Computed values

With HSEsol, we obtain for Cd₈Al₈Sb₈Te₇Se in P1, #1 a formation energy per atom of -0.40 eV per atom.
With r²SCAN+rVV10, we obtain for Ag₃NbTe₄ in P4̄3m, #215 a formation energy per atom of -0.25 eV per atom.
Calculations on Yb₃Al₅O₁₂ garnet with r²SCAN yield a formation energy per atom of -3.42 eV per atom.
With r²SCAN+rVV10, we obtain for Ga₂AlN₃ in Imm2, #44 a formation energy per atom of -1.01 eV per atom.
Calculations on Y₃C in C2/m, #12 with r²SCAN+D4 yield a formation energy per atom of -0.27 eV per atom.
Calculations on Al₄₈ZrGe₁₁O₉₆ in C2/m, #12 with r²SCAN yield a formation energy per atom of -2.98 eV per atom.
With r²SCAN, we obtain for SrSc₂O₄ in Cmcm, #63 a formation energy per atom of -3.62 eV per atom.
Calculations on LiIrSn₄ in I4/mcm, #140 with r²SCAN+rVV10 yield a formation energy per atom of -0.31 eV per atom.
With r²SCAN+rVV10, we obtain for LaCCl in C2/m, #12 a formation energy per atom of -1.54 eV per atom.
Calculations on NdOs₂GeC in Cmcm, #63 with r²SCAN yield a formation energy per atom of -0.39 eV per atom.
With r²SCAN+rVV10, we obtain for Gd₄Zr₃O₁₂ in P1̄, #2 a formation energy per atom of -3.84 eV per atom.
Calculations on Rb₃AgNb₄(PO₄)₈ in P1, #1 with HSE yield a formation energy per atom of -2.43 eV per atom.